4H-SiC in P63mc, pair made of interstitial nitrogen and a phosphorus atom occupying a silicon lattice site (N_i–P_Si), 4H polytype, charge 0, Cs symmetry, local vibrational mode: the 2nd highest of 3; r2SCAN (remark: may lie within the host's longitudinal optical band); squared amplitude of the normalized mass-weighted eigenvector on a C atom 1.42 Å from the defect N 0.42; KE(defect N)/KE(mode) 0.28; KE(defect P)/KE(mode) 0.13; angle between the c axis and the displacement of the defect N atom 45 deg